Simulation summary

Q: What does RPBE//rev-vdW-DF2 give for the H-transfer step from adsorbed CH3CHNHCH3 to the Ru(0001) surface, CH3CHNHCH3* → CH3CNHCH3* + H*?
A: The activation energy from the adsorbed reactant is 0.37 eV.

Task: estimate the B2GP-PLYP-D3(BJ)//ωB97X-D3(BJ) result for the gas-phase dissociative electron attachment e⁻ + SnPhCl3 → SnCl3 + Ph⁻ (remark: not checked against measurements).
Answer: thermodynamic threshold (T = 0 K) 2.31 eV